Computed values

* orthorhombic Mo3In2O12(100) surface, O termination above O and MoO: r2SCAN outer atoms move out from slab middle (O) -0.11 Å
* Ba3Si4(001) surface (No. 136), half a plane of Ba termination above Ba: r2SCAN outer atoms move out from slab middle (Ba) -0.18 Å
* Ag3F8(010) surface (No. 14), F termination above Ag and F: r2SCAN outer atoms move out from slab middle (F) 0.57 Å
* CoFe7(013) surface (No. 71), half a plane of Fe termination above Fe, Fe, Fe and Co: r2SCAN outer atoms move out from slab middle (Fe) -0.11 Å